First-principles data

Task: estimate the PBEsol + Boltzmann transport result for D022 Al₃Ta (tetragonal D0_22-ordered, space group I4/mmm (No. 139)) (remark: the same calculation in r2SCAN missed its lab check).
Answer: phonon-limited resistivity at 373 K (along a) 29.7 μΩ cm, phonon-limited resistivity at 373 K (along c) 27.8 μΩ cm and phonon-limited resistivity at 373 K (averaged over directions) 29.0 μΩ cm

Task: estimate the optB86b-vdW on r2SCAN geometries result for titanium diffusion by exchange with a vacancy in C1 Ta1 (No. 225) (Ta-site substitutional–vacancy pair, vacancy also on the Ta site) (remark: not checked against measurements; activation energies built on it missed their lab check).
Answer: migration barrier (in all three dimensions) 5.45 eV and top of the highest hop in which the guest moves (above the lowest guest-vacancy pair) 4.62 eV

Task: estimate the HSE result for Sᵢ diffusion in β-Si₃N₄ (path: the lowest for long-range travel along one line, charge -2) (remark: a rival form or path lies close; not checked against measurements).
Answer: migration volume (positive if pressure raises the barrier) -0.1 Å³, slope of the migration barrier with tensile biaxial strain in the (001) plane -5 meV/%, slope of the migration barrier with tensile strain under uniaxial stress along [100] (minimum over orientations) -37 meV/% and slope of the migration barrier with tensile strain under uniaxial stress along [100] (maximum over orientations) 30 meV/%

Q: What does LAK on r2SCAN geometries give for a Ga atom (bonded to 5 O; to 6 O without the defect; 3.65 Å from the defect) at interstitial H (charge -1; as a hydroxyl; nearest metals In at 2.6 Å, In at 2.7 Å, Ga at 2.9 Å, Ga at 3.0 Å and Ga at 3.2 Å) in amorphous In-Ga oxide (In:Ga = 1:2) (remark: such values missed their lab check; a learned potential made the glass; metals trap two of the electrons, and in HSE06 such forms are almost never as stable as charge +1; includes a lasting rearrangement of the glass)?
A: The quadrupole coupling C_Q of ⁷¹Ga is -16.4 MHz.

Q: What does r2SCAN+rVV10 give for a C atom (bonded to H and C, and to Si of the surface; one of 2 alike) of intact adsorbed C2H2 on pristine (010) facet of Pnma NiSi (smallest lattice constant b) (adsorbed at an areal density of 0.89/nm²) (remark: the thin slab distorts; the surface is metastable, as it has a lower form)?
A: The bond length C-H is 1.09 Å, the bond length C-C is 1.35 Å, the bond length C-Si (to the surface) is 1.88 Å and the height above the adsorbate-free surface's top heavy atom is 1.7 Å.

Q: What does r²SCAN give for a substitutional aluminum impurity at the silicon site (AlSi) in alpha-quartz SiO₂ (charge -1, atom: Si with 4 O at 1.58 to 1.64 Å, 3.1 Å from the defect)?
A: The Bader charge of Si (ground state) is 3.22 e and the change in the Bader charge of Si (from the perfect crystal) is -0.01 e.

Q: What does ωB97M-V//ωB97X-D3(BJ) give for the gas-phase ion-pair formation e⁻ + Si(iPr)Cl3 → SiCl3⁻ + iPr⁺ + e⁻ (remark: not checked against measurements)?
A: The thermochemical threshold energy at 0 K is 8.01 eV.

Q: What does HSE give for tetragonal (P42/nmc) ZrO2 with Te on 3.12% of the cation sites (stress-free, one quasi-random Zr31TeO64 cell) (remark: not checked against measurements)?
A: The mean optical permittivity is 4.79.

Q: What does GGA-PBEsol give for interstitial H in Cu2O (Pn-3m) (in the lowest form on its migration path) (remark: not checked against measurements)?
A: The lowest principal value of the elastic dipole (positive if it expands the crystal) (charge +1, Fermi level at the valence band top) is 0.3 eV, the middle principal value of the elastic dipole (positive if it expands the crystal) (charge +1, Fermi level at the valence band top) is 0.3 eV and the highest principal value of the elastic dipole (positive if it expands the crystal) (charge +1, Fermi level at the valence band top) is 1.4 eV.

Task: estimate the r²SCAN result for an O atom (bonded to 1 In and 3 Zn; 3.50 Å from the defect) at an O vacancy (charge 0; the missing O was bonded to 1 In and 3 Zn; nearest metals Zn at 1.6 Å, Zn at 1.7 Å, In at 2.2 Å, Zn at 2.6 Å and Zn at 3.1 Å) in amorphous In-Zn oxide (In:Zn = 1:5) (remark: such values missed their lab check; a learned potential made the glass; the sign means little, as η is near 1).
Answer: quadrupole coupling C_Q of ¹⁷O -3.92 MHz and field-gradient asymmetry η 1

Q: What does LDA on rescaled PBEsol geometries give for the (335) surface of NiSi2 (fluorite structure, unreconstructed, terrace ending in a whole Si-Ni-Si layer, vicinal to (111), third lowest-energy edge termination in PBEsol at midway chemical potentials, whose least coordinated atom is Ni with 4 neighbours, with 1 fewer Si atom per period than the crystal and its terraces would have) (remark: not checked against measurements)?
A: The surface energy (chemical potentials midway between the pure elements' limits) is 1.62 J/m².

Q: What does r2SCAN+rVV10 give for the reaction GeH4(g) → GeH3* + H* (dissociative adsorption; GeH3 goes to the Si atom and H to the Ge atom) at two bonded surface atoms (bare Si and bare Ge) on Si(110) surface with all other surface sites capped by H (A = 1.25 nm² per surface cell) (remark: one fragment hasn't reached its own site; other bonds change too)?
A: The zero-point correction to the reaction energy (from the separated reactants to the product) is 0.03 eV.

Task: estimate the B2GP-PLYP-D3(BJ)//ωB97X-D3(BJ) result for electron-impact dissociative attachment of AlO₂ gas forming AlO and O⁻ (remark: not checked against measurements).
Answer: thermochemical threshold energy at 0 K 2.53 eV

Q: What does PBE0-D3(BJ) on r2SCAN+rVV10 geometries give for the reaction Si-O + HCl → Si-Cl + H-O of one molecule with one Si-O bond in FSG (SiOF) with 7 at.% F (modeled as Si₃₆F₈O₆₈) (at one 1.62 Å bond picked for a low product, with the attacked Si bonded to 1 F and 3 O, and the leaving O to 2 Si at an angle of 135° to the bond) (remark: barely checked against measurements; the glass is a bond-switching model; probably about 0.2 eV too low, to judge by coupled cluster on molecules)?
A: The transition-state energy (relative to the free gas and the empty glass) is 1.23 eV and the activation barrier (from the molecule's lowest state beside the bond) is 1.61 eV.

Task: estimate the r2SCAN+rVV10 result for MoF6 adsorbed on hydroxylated bixbyite Y2O3(111), with 3.1 bridging OH per nm² (coverage 0.52 per nm², intact) (remark: a bond of the surface opens).
Answer: net Bader charge on the adsorbate -0.95 e and vacuum level shift on adsorption 1.00 eV

Task: estimate the ωB97X-D3(BJ) result for an intermediate of the gas-phase ligand exchange ScBr3 + Zn(C2H5)2 → Sc(C2H5)Br2 + Zn(C2H5)Br (singlet, with both the old and the new bonds, off the path).
Answer: Zn-Br distance (bond that the reaction forms) 2.71 Å and Zn-Br Mayer bond order (bond that the reaction forms) 0.28

Q: What does r2SCAN+rVV10 give for W vacancy in freestanding monolayer 2H-WSe₂ (remark: not checked against measurements)?
A: The formation energy when neutral (from bcc W) is 5.49 eV, the formation energy when neutral (W-rich) is 5.49 eV and the formation energy when neutral (Se-rich) is 3.87 eV.

Q: What does r2SCAN+rVV10 give for Ag_3 on Si(111):CH₃, one CH₃ per outermost Si atom (lowest-energy geometry found, no chemical reaction with the support) (remark: this method missed its lab check)?
A: The binding energy per atom against isolated adatoms (positive if bound) is 0.93 eV, the energy per atom relative to the bulk metal is 1.99 eV and the binding energy per atom against free atoms (positive if bound) is 1.18 eV.

Q: What does LDA give for Sr-doped polar orthorhombic HfO₂ (Pca2₁) with Sr on 6.25% of cation sites and charge-compensating vacancies on 3.12% of O sites ((001) film, biaxial strain ε = -2%, one quasi-random cation arrangement in a Hf₃₀Sr₂O₆₂ cell) (remark: not checked against measurements)?
A: The mean static permittivity (at fixed strain) is 20.2, the static permittivity normal to the film (at fixed strain) is 21.9, the mean optical permittivity is 5.07, the static permittivity along the long axis a (at fixed strain) is 18.2, the static permittivity along b (at fixed strain) is 20.5 and the static permittivity along the polar axis c (at fixed strain) is 21.9.

Task: estimate the r2SCAN+rVV10 result for TiCl4 adsorbed on bare C54-TiSi2(001) (coverage 0.64 per nm², reacted: split into TiCl3 (on Si and Ti) and Cl (on Ti), 1 Ti-Cl bond opened) (remark: the thin slab distorts; the surface is metastable, as it has a lower form).
Answer: nonlocal dispersion term of the adsorption energy -0.57 eV

Q: What does r²SCAN give for wurtzite GaN alloyed with Y at 16.7% of the cation sites ((0001) film, εxx = εyy = +3%, single SQS cell (Ga₄₀Y₈N₄₈), lowest unconstrained switching pathway found, 48 f.u. switched) (remark: not checked against measurements)?
A: The switching barrier is 72.5 meV per formula unit.

Task: estimate the PBEsol on r2SCAN+rVV10 geometries result for an isolated slab with 6 metal-atom layers built from bulk P42/nmc Hf₀.₅Zr₀.₅O₂ in the (001) orientation (3.6 x 3.6 x 5.2 Å reference cell for hkl, interleaved Hf and Zr planes, top and bottom surfaces each with 4 H₂O adsorbed per 26 Å² cell) (remark: not checked against measurements).
Answer: energy of the crystal that it was cut from relative to the bulk monoclinic (P21/c) phase 106.7 meV per cation

Task: estimate the scalar-relativistic ωB97M-V result for the isolated neutral Ga–Lu diatomic system (CM-frame energies, classical scattering off the repulsive wall of the lowest electronic state found) (remark: not checked against measurements).
Answer: momentum-transfer cross section (at 100 eV) 4.48 Å², momentum-transfer cross section (at 300 eV) 2.83 Å², momentum-transfer cross section (at 1000 eV) 1.61 Å² and momentum-transfer cross section (at 3000 eV) 0.906 Å²

Task: estimate the scalar-relativistic LDA result for the isolated neutral Te–Ta diatomic system (lowest state found, referenced to the free atoms) (remark: not checked against measurements; lacks spin-orbit coupling, which matters here).
Answer: interaction energy (1.8 Å apart) 5.421 eV, interaction energy (2 Å apart) -1.665 eV and interaction energy (2.2 Å apart) -4.476 eV